Computed values

O solute at the Σ9(114)[1$\bar{1}$0] STGB in bcc Mo, energetically preferred site, 0.84 nm² of boundary area per solute atom
functional: DFT (r2SCAN)
nearest Mo neighbour distance from the O solute: 2.06 Å
Bader charge on the O solute atom: -1.24 e
Voronoi volume V$_V$ of solute O: 11.8 Å^3